the Boltzmann equation for a metal (r2SCAN, scaled by Ziman's formula, with PBEsol's spin-orbit correction) run on A15 Nb3Te finished: phonon-limited resistivity at 77 K by Ziman's formula in r2SCAN, with any correction for spin-orbit coupling = 5.03 μΩ cm